Computed values

1. tetragonal AlO₆SbZr (space group P4₂nm): DFT-r2SCAN longitudinal piezoelectric e constant maximised over direction 0.40 C m⁻², maximum d_33 over all directions 1.6 pC/N, highest piezoelectric d constant for shear deformation 3.8 pC/N, absolute value of the hydrostatic piezoelectric charge coefficient 0.7 pC/N, maximum longitudinal piezoelectric voltage coefficient g_33* 11.1 mV m/N, (k_t²)_max 0.3 %
2. tetragonal S₄SiZn₂ (space group I4̄2m): DFT-r2SCAN longitudinal piezoelectric e constant maximised over direction 0.15 C m⁻², maximum d_33 over all directions 2.0 pC/N, highest piezoelectric d constant for shear deformation 5.3 pC/N, absolute value of the hydrostatic piezoelectric charge coefficient 0.0 pC/N, maximum longitudinal piezoelectric voltage coefficient g_33* 27.7 mV m/N, (k_t²)_max 0.3 %
3. triclinic P₂S₆V (space group P1): r²SCAN+rVV10 and HSE06 longitudinal piezoelectric e constant maximised over direction 0.32 C m⁻², maximum d_33 over all directions 7.9 pC/N, highest piezoelectric d constant for shear deformation 14.1 pC/N, absolute value of the hydrostatic piezoelectric charge coefficient 3.1 pC/N, maximum longitudinal piezoelectric voltage coefficient g_33* 49.1 mV m/N, (k_t²)_max 0.8 %
4. trigonal SZn (space group P3m1): DFT-r2SCAN longitudinal piezoelectric e constant maximised over direction 0.16 C m⁻², maximum d_33 over all directions 1.6 pC/N, highest piezoelectric d constant for shear deformation 3.0 pC/N, absolute value of the hydrostatic piezoelectric charge coefficient 0.3 pC/N, maximum longitudinal piezoelectric voltage coefficient g_33* 21.4 mV m/N, (k_t²)_max 0.2 %
5. triclinic IrP₂Si₃ (space group P1): DFT-r2SCAN longitudinal piezoelectric e constant maximised over direction 0.16 C m⁻², maximum d_33 over all directions 0.6 pC/N, highest piezoelectric d constant for shear deformation 1.0 pC/N, absolute value of the hydrostatic piezoelectric charge coefficient 0.7 pC/N, maximum longitudinal piezoelectric voltage coefficient g_33* 3.6 mV m/N, (k_t²)_max 0.1 %
6. rhombohedral O₂₄P₆SbTa₃ (space group R3): DFT-r2SCAN longitudinal piezoelectric e constant maximised over direction 0.49 C m⁻², maximum d_33 over all directions 8.3 pC/N, highest piezoelectric d constant for shear deformation 16.9 pC/N, absolute value of the hydrostatic piezoelectric charge coefficient 0.9 pC/N, maximum longitudinal piezoelectric voltage coefficient g_33* 70.9 mV m/N, (k_t²)_max 1.8 %
7. Ti3TeO8 (space group P1): DFT-r2SCAN longitudinal piezoelectric e constant maximised over direction 0.37 C m⁻², maximum d_33 over all directions 15.6 pC/N, highest piezoelectric d constant for shear deformation 15.2 pC/N, absolute value of the hydrostatic piezoelectric charge coefficient 28.3 pC/N, maximum longitudinal piezoelectric voltage coefficient g_33* 260 mV m/N, (k_t²)_max 6.6 %
8. tetragonal Ag₂MgS₄Ti (space group I4̄): DFT-r2SCAN longitudinal piezoelectric e constant maximised over direction 0.30 C m⁻², maximum d_33 over all directions 9.6 pC/N, highest piezoelectric d constant for shear deformation 18.7 pC/N, absolute value of the hydrostatic piezoelectric charge coefficient 0.0 pC/N, maximum longitudinal piezoelectric voltage coefficient g_33* 107 mV m/N, (k_t²)_max 1.3 %
9. trigonal Ge₂La₆MnS₁₄ (space group P3): r²SCAN and PBEsol+U longitudinal piezoelectric e constant maximised over direction 0.60 C m⁻², maximum d_33 over all directions 13.3 pC/N, highest piezoelectric d constant for shear deformation 17.2 pC/N, absolute value of the hydrostatic piezoelectric charge coefficient 1.4 pC/N, maximum longitudinal piezoelectric voltage coefficient g_33* 69.2 mV m/N, (k_t²)_max 2.0 %
10. monoclinic O₄ScY (space group Cm): DFT-r2SCAN longitudinal piezoelectric e constant maximised over direction 0.65 C m⁻², maximum d_33 over all directions 6.9 pC/N, highest piezoelectric d constant for shear deformation 10.8 pC/N, absolute value of the hydrostatic piezoelectric charge coefficient 0.5 pC/N, maximum longitudinal piezoelectric voltage coefficient g_33* 55.3 mV m/N, (k_t²)_max 1.5 %
11. InS (space group R3m): DFT-r2SCAN longitudinal piezoelectric e constant maximised over direction 3.83 C m⁻², maximum d_33 over all directions 200 pC/N, highest piezoelectric d constant for shear deformation 156 pC/N, absolute value of the hydrostatic piezoelectric charge coefficient 184 pC/N, maximum longitudinal piezoelectric voltage coefficient g_33* 182 mV m/N, (k_t²)_max 67.8 %
12. ZrVSi2O7 (space group C2): r²SCAN+U and HSE06 longitudinal piezoelectric e constant maximised over direction 0.41 C m⁻², maximum d_33 over all directions 1.9 pC/N, highest piezoelectric d constant for shear deformation 3.1 pC/N, absolute value of the hydrostatic piezoelectric charge coefficient 1.9 pC/N, maximum longitudinal piezoelectric voltage coefficient g_33* 24.7 mV m/N, (k_t²)_max 0.9 %
13. Ag2MgSiS4 (space group I-4): DFT-r2SCAN longitudinal piezoelectric e constant maximised over direction 0.38 C m⁻², maximum d_33 over all directions 9.6 pC/N, highest piezoelectric d constant for shear deformation 20.6 pC/N, absolute value of the hydrostatic piezoelectric charge coefficient 0.0 pC/N, maximum longitudinal piezoelectric voltage coefficient g_33* 130 mV m/N, (k_t²)_max 2.3 %
14. monoclinic Lu₂O₇Ti₂ (space group P2₁): DFT-r2SCAN longitudinal piezoelectric e constant maximised over direction 1.26 C m⁻², maximum d_33 over all directions 4.4 pC/N, highest piezoelectric d constant for shear deformation 4.6 pC/N, absolute value of the hydrostatic piezoelectric charge coefficient 3.3 pC/N, maximum longitudinal piezoelectric voltage coefficient g_33* 16.3 mV m/N, (k_t²)_max 1.8 %
15. hexagonal ILiO₃: DFT-r2SCAN longitudinal piezoelectric e constant maximised over direction 1.37 C m⁻², maximum d_33 over all directions 27.9 pC/N, highest piezoelectric d constant for shear deformation 55.8 pC/N, absolute value of the hydrostatic piezoelectric charge coefficient 28.2 pC/N, maximum longitudinal piezoelectric voltage coefficient g_33* 268 mV m/N, (k_t²)_max 35.2 %
16. monoclinic CaMo₂O₇ (space group P2₁): DFT-r2SCAN longitudinal piezoelectric e constant maximised over direction 0.17 C m⁻², largest effective transverse piezoelectric coefficient of a clamped film 0.19 C m⁻², highest figure of merit for piezoelectric energy harvesting 0.8 GPa